Task: estimate the r²SCAN+rVV10 result for cubic aluminum (111)/cubic magnesium aluminate (111), coincidence cell 3.
Answer: shortest distance across 1.84 Å and interface dipole 3.69 eV

Task: estimate the r²SCAN+rVV10 result for cubic gold (100)/tetragonal PZT 50/50 (110) [perovskite (100)].
Answer: shortest distance across 2.45 Å and interface dipole 1.42 eV

Task: estimate the r²SCAN+rVV10 result for Fd-3m ZrMo2(111) on P-3m1 Nd2O2S(0001).
Answer: shortest distance across 2.03 Å and interface dipole 2.15 eV

Task: estimate the r²SCAN+rVV10 result for orthorhombic dinickel silicide (001)/cubic ZrCoBi (110).
Answer: shortest distance across 2.30 Å and interface dipole 0.757 eV

Q: What does r²SCAN+rVV10 give for hexagonal carbon (0001)/trigonal tin disulfide (0001)?
A: The shortest distance across is 3.41 Å and the interface dipole is -1.04 eV.

Task: estimate the r²SCAN+rVV10 result for cubic platinum (111)/orthorhombic Ba2ZnSb2 (010).
Answer: shortest distance across 2.64 Å and interface dipole 3.24 eV

Task: estimate the r²SCAN+rVV10 result for rhombohedral antimony (0001)/orthorhombic Ca3SiO (110).
Answer: shortest distance across 2.55 Å and interface dipole 1.59 eV

Task: estimate the r²SCAN+rVV10 result for cubic copper (100)/rhombohedral sodium lutetium sulfide (10-14), coincidence cell 3.
Answer: shortest distance across 2.49 Å and interface dipole 1.35 eV